At the HSE06 level, Au substituting for Pd in PdSiS3 in C2/m (1 in 6) shows a computed largest gap near EF of 1.015 eV, a computed E_LUMO − E_HOMO of 0.821 eV, a cell spin magnetic moment of 1 μ_B and a largest single-site spin moment (m_max) of 0.341 μ_B. At the HSE06 level, the (100) facet of AuAgIn intermetallic in I4mm, tetragonal (10.7 Å film) shows a work function Φ of 4.35 eV. At the OFR2 level, Nb2Pd9In intermetallic in P4/mmm, tetragonal shows a DOS within ~0.4 eV of EF of 0.781 states/eV per atom. At the PBEsol level, Ni7Si (nickel silicide) in Fm-3m, cubic shows a lattice constant a of 6.923 Å. At the OFR2 level, Tl substituting for In in InGaAlP3 in P21 (1 in 8) shows a computed largest gap near EF of 1.389 eV and a computed E_LUMO − E_HOMO of 1.389 eV. At the PBEsol level, AlGaGeLaPd in C2, monoclinic (remark: doubtful: it relaxed to a cell whose proportions differ from the given one's by over 8%) shows an average volume per atom of 19.3 Å3/atom. At the PBEsol level, vanadium replacing Ti in AlCTi2 MAX phase (1 in 16) shows a DOS within ~0.4 eV of EF of 0.393 states/eV per atom. At the r2SCAN level, Sr2IrCuO6 in I4/m (remark: not the ground state) shows an E_form of -1.81 eV/atom. At the r2SCAN level, a neutral vacant K site (site 2 of 2) in K4Hf5O12 (potassium hafnium oxide) in P-3m1, trigonal (42-atom cell) shows an average outward relaxation of the first-neighbor shell around the defect of 0.013 Å and a maximum atomic displacement in the host lattice of 0.044 Å. At the MACE-MPA-0 (machine-learned potential) level, the (001) facet of NiBi2 intermetallic in Pa-3, cubic (9.7 Å film) shows a surface formation energy of 0.26 J m-2. According to PBEsol, Sc3CoIn3Ge2 (scandium cobalt indium germanide) in P31m, trigonal has a DOS within ~0.4 eV of EF of 0.456 states/eV per atom. At the BLYP level, NbMo2Rh intermetallic in Ama2, orthorhombic shows a DOS within ~0.4 eV of EF of 1.155 states/eV per atom. According to r2SCAN, the (11-20) facet of Ni2Ag2In5Bi intermetallic in P3m1, trigonal (9.0 Å film) has a work function Φ of 4.10 eV. At the PBEsol level, the (010) surface of InPd4Sb3 in Imm2 (11.2 Å film) shows a surface formation energy of 1.24 J m-2. According to r2SCAN, Mg2Al3GaTe8 (magnesium aluminum gallium telluride) in C2, monoclinic has an E_form of -0.68 eV/atom. At the HSE06 level, Si2CGe in C2 shows a computed Eg of 0.63 eV.